LiLaCe2N4 (No. 63) by r²SCAN => electron occupation of the 5d subshell per lanthanum atom 1.5, centre of gravity of the occupied La 5d states with respect to the top of the valence band -1.80 eV, electron occupation of the 4f subshell per lanthanum atom 0.2, centre of gravity of the occupied La 4f states with respect to the top of the valence band -1.25 eV, electron occupation of the 5d subshell per cerium atom 1.8, centre of gravity of the occupied Ce 5d states with respect to the top of the valence band -2.08 eV
NaPb2InCl8 (P2/m) by r2SCAN+rVV10 => electron occupation of the 6s subshell per lead atom 2.0, centre of gravity of the occupied Pb 6s states with respect to the top of the valence band -5.96 eV, electron occupation of the 6p subshell per lead atom 1.2, electron occupation of the 5s subshell per indium atom 0.8, centre of gravity of the occupied In 5s states with respect to the top of the valence band -6.71 eV, electron occupation of the 5p subshell per indium atom 1.4
YNi2Sn2 (No. 129) by r²SCAN => electron occupation of the 4d subshell per yttrium atom 2.1, barycentre of the filled part of the Y 4d band referenced to the Fermi energy -2.37 eV, electron occupation of the 3d subshell per nickel atom 9.0, barycentre of the filled part of the Ni 3d band referenced to the Fermi energy -1.86 eV, electron occupation of the 5s subshell per tin atom 1.4, barycentre of the filled part of the Sn 5s band referenced to the Fermi energy -8.02 eV
NaAmBO3 (C2/m) by r²SCAN => electron occupation of the 2p subshell per oxygen atom 4.9, barycentre of the filled part of the O 2p band referenced to the Fermi energy -6.50 eV
Sn3GeSe4 (Pm) by r2SCAN+rVV10 => electron occupation of the 4p subshell per selenium atom 4.4, centre of gravity of the occupied Se 4p states with respect to the top of the valence band -3.03 eV
Ag3SbSe4 (I-42m) by r2SCAN+rVV10 => electron occupation of the 4d subshell per silver atom 9.8, barycentre of the filled part of the Ag 4d band referenced to the Fermi energy -3.54 eV, electron occupation of the 5s subshell per antimony atom 1.5, barycentre of the filled part of the Sb 5s band referenced to the Fermi energy -10.69 eV, electron occupation of the 5p subshell per antimony atom 2.6, electron occupation of the 4p subshell per selenium atom 4.7
Ca3YSc3Te8 (No. 166) by r2SCAN+rVV10 => electron occupation of the 4d subshell per yttrium atom 2.0, electron occupation of the 3d subshell per scandium atom 1.8, barycentre of the filled part of the Sc 3d band referenced to the Fermi energy -3.04 eV, electron occupation of the 5s subshell per tellurium atom 1.8, barycentre of the filled part of the Te 5s band referenced to the Fermi energy -12.12 eV, electron occupation of the 5p subshell per tellurium atom 4.9
Sr5Si3 (No. 140) by r²SCAN => electron occupation of the 3p subshell per silicon atom 4.1, barycentre of the filled part of the Si 3p band referenced to the Fermi energy -1.29 eV
Rb2AgYF6 (No. 14) by r²SCAN => electron occupation of the 4p subshell per rubidium atom 6.0, centre of gravity of the occupied Rb 4p states with respect to the top of the valence band -9.47 eV, electron occupation of the 4d subshell per silver atom 10, centre of gravity of the occupied Ag 4d states with respect to the top of the valence band -0.65 eV, electron occupation of the 4d subshell per yttrium atom 1.0, centre of gravity of the occupied Y 4d states with respect to the top of the valence band -4.15 eV
ZnBeTe2 (No. 8) by r2SCAN+rVV10 => electron occupation of the 3d subshell per zinc atom 10, centre of gravity of the occupied Zn 3d states with respect to the top of the valence band -7.06 eV, electron occupation of the 5s subshell per tellurium atom 1.6, centre of gravity of the occupied Te 5s states with respect to the top of the valence band -11.37 eV, electron occupation of the 5p subshell per tellurium atom 4.6, centre of gravity of the occupied Te 5p states with respect to the top of the valence band -2.78 eV
CrTi3Se8 (R-3m) by r2SCAN+rVV10 => electron occupation of the 3d subshell per chromium atom 4.8, barycentre of the filled part of the Cr 3d band referenced to the Fermi energy -2.01 eV, electron occupation of the 3d subshell per titanium atom 2.7, barycentre of the filled part of the Ti 3d band referenced to the Fermi energy -2.61 eV, electron occupation of the 4p subshell per selenium atom 4.4, barycentre of the filled part of the Se 4p band referenced to the Fermi energy -2.59 eV
LaPt7Sb2P2 (No. 139) by r²SCAN => electron occupation of the 5s subshell per antimony atom 1.8, barycentre of the filled part of the Sb 5s band referenced to the Fermi energy -9.25 eV, electron occupation of the 5p subshell per antimony atom 3.1, barycentre of the filled part of the Sb 5p band referenced to the Fermi energy -3.42 eV, electron occupation of the 3p subshell per phosphorus atom 3.4, barycentre of the filled part of the P 3p band referenced to the Fermi energy -5.35 eV